First-principles data

Task: estimate the rev-vdW-DF2 result for adsorbed Al(CH3CH(CH2)CH3)2[MeC(NMe)2] on the aluminum/ruthenium-terminated (110) surface of RuAl (Me-amd: N,N'-dimethylacetamidinate).
Answer: d(Al–C) in the adsorbate 2.02 Å, largest C-C bond length inside the adsorbate 1.54 Å, longest carbon-hydrogen bond length in the adsorbate 1.15 Å, longest carbon-nitrogen bond length in the adsorbate 1.48 Å and d(Al–N) in the adsorbate 2.11 Å